Within r²SCAN ΔSCF, the Na_Sn-V_O complex in α-SnO [No. 129] (charge +1, atom: Sn with 3 O at 2.13 to 2.14 Å, 2.4 Å from the defect) (remark: such values missed their lab check, which had only other elements) is found to have a Sn 3d core-level shift relative to the perfect crystal of 0.16 eV, a Sn 3d initial-state CLS vs. defect-free bulk of 0.27 eV and a core-hole screening component of the tin 3d XPS chemical shift vs. the defect-free crystal of -0.11 eV.
Within HSE06 hybrid DFT, the Al_Si-B_Si complex in Si2N2O [No. 36] (in its lowest form at each charge) (remark: the supercell may bias an open shell's anisotropy; its two charges lie on unlike sites or axes; not checked against measurements) is found to have a (0/-1) charge transition level above the VBM at -1.5% hydrostatic volume change of 0.968 eV, a (0/-1) charge transition level above the VBM at +1.5% hydrostatic volume change of 0.929 eV, a defect level E(0/-1) − Ev, (001) biaxial strain of -2% of 1.065 eV, a defect level E(0/-1) − Ev, (001) biaxial strain of +2% of 0.910 eV, a (0/-1) charge transition level above the VBM at -1% strain under uniaxial stress along [100] of 0.974 eV and a (0/-1) charge transition level above the VBM at +1% strain under uniaxial stress along [100] of 0.916 eV.
The point defect Pd_Ga in GaN (charge +1, spin 1, about C3v symmetry, nucleus: Ga with 4 N at 1.93 to 1.98 Å, 3.18 Å from the atom with the most spin, mean of 3 alike) was studied in PBEsol on HSE06 geometries, where its ⁶⁹Ga quadrupole coupling constant equals 13.2 MHz and its N↑ − N↓ in the atom's Voronoi cell equals 0.001 electrons.
Within RPBE on r²SCAN geometries, Sb diffusion via vacancies in TaSi2 [No. 180] (on Si's site, paired with a vacancy of Si) (remark: not checked against measurements; activation energies built on it missed their lab check) is found to have a migration energy along [1-10] of 1.19 eV, an upper-bound activation energy for migration in three dimensions of 1.26 eV and a highest saddle-point energy for solute jumps, relative to the most stable solute–vacancy pair of 0.82 eV.